[PBE0-D3(BJ)//ωB97X-D3(BJ)] the gas-phase dissociation Al(vinyl)Cl → AlCl + C2H3 (remark: not checked against measurements): BDE(0 K) = 1.88 eV
[ωB97M-V//ωB97X-D3(BJ)] gas-phase dissociation c-C4H2F4 → C4H2F3 (SMILES F[C]1C=CC1(F)F) + F, parent molecule: 3,3,4,4-tetrafluorocyclobutene (remark: not checked against measurements): BDE(0 K) = 4.92 eV
[B2GP-PLYP-D3(BJ)//ωB97X-D3(BJ)] the gas-phase dissociation Mo(cod)(CO)3 → Mo(CO)3 + cod, cod: 1,5-cyclooctadiene (remark: not checked against measurements): BDE(0 K) = 2.57 eV
[CCSD(T)//ωB97X-D3(BJ)] dissociation of IrH2Cl into IrH2 and Cl in the gas phase (remark: not checked against measurements): BDE(0 K) = 3.38 eV
[r2SCAN-D4//ωB97X-D3(BJ)] dissociation of CFI2 into CFI and I in the gas phase (remark: not checked against measurements): BDE(0 K) = 1.64 eV
[r2SCAN-D4//ωB97X-D3(BJ)] dissociation of IrO2Cl2 into IrOCl2 and O in the gas phase (remark: not checked against measurements): BDE(0 K) = 3.64 eV
[ωB97M-V//ωB97X-D3(BJ)] loss of OH from WCl2(OH) to give WCl2 in the gas phase (remark: not checked against measurements; a ground state's spin is unsure): BDE(0 K) = 4.85 eV
[B2GP-PLYP-D3(BJ)//ωB97X-D3(BJ)] the gas-phase dissociation SiMeBr2 → SiBr2 + CH3 (remark: not checked against measurements): BDE(0 K) = 2.05 eV
[r2SCAN-D4//ωB97X-D3(BJ)] dissociation of CoOBr into CoO and Br in the gas phase (remark: not checked against measurements): BDE(0 K) = 3.69 eV
[B2GP-PLYP-D3(BJ)//ωB97X-D3(BJ)] dissociation of InF(OH) into In(OH) and F in the gas phase (remark: not checked against measurements): BDE(0 K) = 2.75 eV
[r2SCAN-D4//ωB97X-D3(BJ)] the gas-phase dissociation MoCl4(NEt2) → MoCl4 + NEt2 (remark: not checked against measurements): BDE(0 K) = 1.81 eV
[B2GP-PLYP-D3(BJ)//ωB97X-D3(BJ)] the gas-phase dissociation Ag(CO) → Ag + CO (remark: not checked against measurements): BDE(0 K) = 0.06 eV